compound & symmetry & method & energy of formation [eV/atom] \\
\hline
Sr$_3$Lu$_2$Fe$_2$Nb$_2$As$_2$N$_6$S & I4mm, No. 107 & r²SCAN & -1.29 \\